Calculated properties

| crystal | symmetry | case | functional | remark | result |
|---|---|---|---|---|---|
| cadmium germanium nitride | P3m1, #156 | Al_Ge center, under +1% of biaxial strain in the (0001) plane (on the ordered crystal's own axes), 11.1% Al | DFT (PBE) | doubtful | density of electronic states g(E) within roughly 0.4 eV on either side of the Fermi level 0.177 states/eV per atom |
| SnSi3 | P3m1 | (11-20) surface, 4.0 Å film, hydrogen-capped | HSEsol | - | calculated minimum direct energy gap 3.776 eV |
| C4RuSc3(100) surface | Immm, #71 | 6.6 Å film | r2SCAN+D3(BJ)-ATM | - | work function 3.53 eV |
| Ge4SeTe3 | R3m, #160 | - | optB88-vdW | - | G_VRH 22.58 GPa; Young's modulus (Voigt–Reuss–Hill average) 56.02 GPa; elastic stiffness coefficient c11 84.86 GPa; elastic stiffness coefficient c12 21.26 GPa; elastic stiffness coefficient c13 23.85 GPa; elastic stiffness coefficient c33 38.34 GPa |
| GeSiO4 | I-4 | Al substituting for Si, under +2.25% of biaxial strain in the (001) plane, 1 in 4 | hybrid DFT (HSE06) | - | calculated max. energy gap near EF 5.485 eV; calculated occupied-unoccupied gap 0.000 eV; net spin magnetic moment per cell 1 μB; maximum local spin moment 0.206 μB |
| Zr6CuBi2 | P-62m | Hf substituting for Zr (11-fold site), 5.56% Hf | DFT (PBE) | - | lattice parameter a 7.849 angstrom; length of lattice vector c 3.800 angstrom; doped-site bond distance d_avg, averaged over the 11 nearest neighbours 3.220 angstrom; change in average atomic volume -0.038 % |
| C3GeSi4 | P-43m, #215 | N_Ge center, 1 in 4 | vdW-DF2 | - | density of electronic states g(E) within roughly 0.4 eV on either side of the Fermi level 0.045 states/eV per atom |
| Li2O6SbTa(11-20) surface | R-3, #148 | 7.8 Å film | HSE06@PBE | - | ionization energy 8.51 eV |